V_O + H near the GeO2/Ge(001) interface (0.4 Å deep in a-GeO2, measured from interface 1) was studied in TASK (remark: one site in one model; shallow levels aren't counted; the passivant doesn't stay bonded at the defect), where its preferred charge state for a Fermi level at the Ge valence-band edge equals 1 e and its stable charge state at the Ge CBM equals -1 e.

V_O + N near the Al2O3/Ge(001) interface (0.4 Å into amorphous Al2O3 from interface 1, the upper Ge(001) face against Al2O3) was studied in HISS (remark: one site in one model; shallow levels aren't counted), where its preferred charge state for a Fermi level at the Ge valence-band edge equals 1 e and its stable charge state at the Ge CBM equals -1 e.